Zn4ScAlO7 (P63/mmc): theory against experiment

Lattice constant a
- calculated, r2SCAN meta-GGA: 3.224 Å
- expt.: 3.243 Å ((1,4)-type)

Lattice constant c
- calculated, r2SCAN meta-GGA: 32.73 Å
- expt.: 32.55 Å ((1,4)-type)